DFT results

1. rhombohedral TaS2 [R-3m, rhombohedral], oxygen substituting for sulfur (site 1 of 2), substituted fraction x = 1/16: r2SCAN+D3(BJ) electronic density of states near the Fermi level (within about 0.4 eV) 0.447 states/eV per atom
2. orthorhombic PtCoWTi [Pmmm, orthorhombic], neutral platinum-site vacancy, supercell of 32 atoms: r2SCAN meta-GGA electronic density of states near the Fermi level (within about 0.4 eV) 0.903 states/eV per atom
3. monoclinic Nb4Ta2C3 [Cm, monoclinic], neutral niobium-site vacancy (site 3 of 4), supercell of 27 atoms: HSE06 hybrid DFT electronic density of states near the Fermi level (within about 0.4 eV) 0.332 states/eV per atom
4. trigonal Ti2SiMoC4 [P3m1, trigonal]: MS-B86bl electronic density of states near the Fermi level (within about 0.4 eV) 0.374 states/eV per atom
5. D019 Ir3Mo: r2SCAN meta-GGA electronic density of states near the Fermi level (within about 0.4 eV) 0.606 states/eV per atom
6. Cu6InO8 [Fm-3m], C substituting for O, 12.5% C: LDA+U electronic density of states near the Fermi level (within about 0.4 eV) 0.377 states/eV per atom
7. Cu2GeS3 [Imm2], Pb substituting for Ge, 1 in 5: HSEsol electronic density of states near the Fermi level (within about 0.4 eV) 0.143 states/eV per atom
8. YbMgSi [Pnma], Ag substituting for Mg, 1 in 8: DFT (PBEsol) electronic density of states near the Fermi level (within about 0.4 eV) 4.853 states/eV per atom